rhodium aluminide (RhAl) (space group No. 156) was studied in r2SCAN, where its mean density of states in a window of roughly ±0.2 eV centred on E_F equals 0.658 states/eV per atom and its ⟨v_F⟩ equals 4.919 10⁵ m/s.
Within B3PW91, Ge3Si (space group P3m1) is found to have a theoretical lowest direct bandgap of 1.133 eV.
cubic perovskite barium titanium oxide was studied in PBE (remark: doubtful), where its directionally averaged hole effective mass (harmonic mean) equals 1.157 mₑ.
PdNi₃Ge₄ (space group No. 6) was studied in PBEsol, where its atomic volume equals 13.8 Å^3/atom.